DFT results

Crystal & Symmetry & System & Method & E_ads of H2O (BEEF-vdW) [eV] & E_ads of NH3 (BEEF-vdW) [eV] & BEEF-vdW adsorption energy difference (H2O minus NH3) [eV] \\
\hline
Ag8Al2Cd(51-1) & C2/m & slab: large & BEEF-vdW, on RPBE's structures & -0.22 & -0.52 & 0.302 \\